{"compound": "Y2SiSe", "space_group": "I41/amd", "system": "(105) surface", "method": "DFT (r2SCAN)", "E_surf [J/m^2]": 0.99}
{"compound": "tetragonal ordered Mg0.5Hg0.5SiP2", "space_group": "No. 82", "system": "(100) surface", "method": "DFT (r2SCAN)", "E_surf [J/m^2]": 1.01}